Simulation summary

## Ni2Al3 (space group P-3m1), dissolved Cr, rich limits set by the pure elements or spontaneous vacancies, ignoring other compounds
DFT (r2SCAN) results
remark: this method missed its lab check; this route is in doubt
equilibrium Ea for Ni-vacancy-assisted diffusion from the ground-state site, Ni-rich: 5.96 eV
Ni-rich equilibrium activation enthalpy of diffusion via V_Al, with its most stable site as the zero of energy: 2.86 eV
Al-rich equilibrium activation enthalpy of diffusion via V_Ni, with its most stable site as the zero of energy: 2.83 eV
equilibrium Ea for Al-vacancy-assisted diffusion from the ground-state site, Al-rich: 5.06 eV

## NiAl (space group #221), solute Os atoms, chemical potentials bounded by the elemental phases or spontaneous vacancy formation, competing compounds not considered
RPBE on r2SCAN geometries results
remark: the same calculation in r2SCAN missed its lab check
equilibrium Ea for Ni-vacancy-assisted diffusion from the ground-state site, Ni-rich: 4.52 eV
Al-rich equilibrium activation enthalpy of diffusion via V_Ni, with its most stable site as the zero of energy: 3.48 eV